DFT results

formula & system & functional & remark & result \\
\hline
clean Ru(0001) & reaction Ta(NtBu)(NMe2)3 → Ta(NtBu)(NMe2)2* + NMe2* (Ta(NtBu)(NMe2)3 = (tert-butylimido)tris(dimethylamido)tantalum), 1.01 nm² supercell & optB88-vdW//r²SCAN+rVV10 & not checked against measurements & reaction energy (from the separated reactants to the adsorbed products) -3.65 eV \\
*MoCl$_{5}$ → *MoCl$_{4}$ + *Cl on Mo(110) predosed with chlorine to 8.0 atoms nm⁻² & surface cell area 1.12 nm² & RPBE//rev-vdW-DF2 & this method puts whole depositions too far uphill; the layer rearranges into a higher form than its reference, and a lower one may exist; an adsorbed state may be short-lived & reaction energy (each species adsorbed separately) 1.48 eV \\